First-principles data

Within DFT-r2SCAN, cubic Co₁₆Ge₈Ti₇W (Fm-3m, #225) is found to have a maximum magnetic moment on an individual atom of 1.27 μB, a saturation magnetic polarisation Js of 0.53 T, a modulus of the electron spin polarization P(EF) of 100 % and a ferromagnetic stabilization energy relative to the lowest competing magnetic order of 160 meV per magnetic atom.
orthorhombic AlMnY (Imma, #74) was studied in DFT-r2SCAN, where its maximum magnetic moment on an individual atom equals 3.83 μB, its saturation magnetic polarisation Js equals 0.00 T, its modulus of the electron spin polarization P(EF) equals 0.00 % and its ferromagnetic stabilization energy relative to the lowest competing magnetic order equals -59 meV per magnetic atom.